Calculated properties

compound & system & method & remark & longest Cl-Si bond length in the adsorbate [Å] & adsorbate Si–Si bond length [Å] \\
\hline
Si$_{2}$Cl$_{6}$ adsorbate on the Si-terminated (011) surface of PtSi (axis setting b < a < c) precovered with 15.8 Si atoms per nm² & surface cell area 1.58 nm² & rev-vdW-DF2 & the search may have missed a lower arrangement of the layer & 2.06 & 2.37 \\